DFT results

r²SCAN gives Ga3Ag2Y2 [Cmcm] an Y 4d orbital occupancy per atom of 2.0, a normalized first moment of the occupied Y 4d projected density of states about E_F of -2.04 eV, an Ag 4d orbital occupancy per atom of 9.7, a normalized first moment of the occupied Ag 4d projected density of states about E_F of -5.24 eV, a Ga 4s orbital occupancy per atom of 1.1 and a normalized first moment of the occupied Ga 4s projected density of states about E_F of -6.66 eV. r²SCAN+rVV10 shifted to the HSE06 gap predicts that SrGeTe3 [P21/c] has a calculated offset of the absorption onset above the band gap of 0.02 eV, an optical absorption edge at 10 μm⁻¹ (direct transitions only) of 1.59 eV, an absorption coefficient at 589 nm from direct transitions of 20 per μm and an ideal solar cell efficiency for a 0.5 μm thick absorber with direct absorption only of 29.9 %. r²SCAN+rVV10 gives PuScLi2Te4 [P2/m] an enthalpy of formation of -1.33 eV atom⁻¹. r²SCAN gives Zr6Co23 [Fm-3m] a plasma energy of 2.12 eV, a root mean square (RMS) electron velocity on the Fermi surface of 1.83 ×10⁵ m/s, a ρ_0λ product of 23.6 ×10⁻¹⁶ Ω m² and a current spin polarisation P of 56 %. HSE gives SnGe4Te4Se [R3m] a calculated minimum direct band gap of 0.87 eV, a calculated SOC-corrected band gap of 0.65 eV and a calculated min. direct gap (incl. SOC) of 0.83 eV. r²SCAN predicts that Pt8Si2B [C2/m] has a real part of the dielectric function at 633 nm of -6.0 and an ε_2 at 633 nm of 23. r²SCAN predicts that Mn5Y2B4 [Fmmm] has an Y-4d N(E_F) per eV per Y atom of 0.41, a Mn-3d N(E_F) per eV per Mn atom of 0.59 and a B-2p N(E_F) per eV per B atom of 0.12. r²SCAN predicts that armstrongite (CaZrSi6O15·2H2O) has a valence-band separation E_v1 − E_v2 of 0.00 eV. r²SCAN predicts that La(OH)Se [P21/m] has an EFG tensor eigenvalue V_zz for Se of 1.37 ×10²¹ V/m² and a (V_xx − V_yy)/V_zz at the Se site of 0.81. r²SCAN gives Al2NbZr [Pnma] a nearest-neighbour Al–Al distance of 2.62 Å, a nearest-neighbour bond length d(Nb–Al) of 2.77 Å and a nearest-neighbour bond length d(Zr–Al) of 2.82 Å. r²SCAN gives CuNi2La6 [Immm] a Cu 3d orbital occupancy per atom of 9.7 and a normalized first moment of the occupied Cu 3d projected density of states about E_F of -2.93 eV. r²SCAN+rVV10 predicts that C4H14Li2O12P4 [C2/c] has a valence-band separation E_v1 − E_v2 of 0.00 eV. r²SCAN gives PdYAs [P63/mmc] a ħω_p (intraband, unscreened) of 1.98 eV, a minimum unscreened ħω_p over polarizations of 1.66 eV, an energy of the lowest-lying plasmon of 14.63 eV, a solar absorptance α_s (opaque) of 53 %, a luminous transmittance of a 10 nm thick film of 24 % and an energy width ΔE of the hyperbolic window of 0.00 eV. r²SCAN+rVV10 shifted to the HSE06 gap gives C26H18Cl6FeN10S2 [P-1] a refractive index at 589 nm in a direction 34° from the b axis of 1.79, a principal index of refraction at λ = 589 nm with vibration direction 36° from c of 2.06 and an index of refraction at 52° to the a-axis for a wavelength of 589 nm of 2.18. r²SCAN gives LaCaS2 [P4/mmm] an unsigned quadrupole coupling constant (QCC) of La of 6.46 MHz and a highest pure quadrupole resonance frequency of lanthanum of 1.38 MHz. r²SCAN predicts that ZnMg2Tl3F9 [P-3m1] has a m_e* of 0.48 mₑ.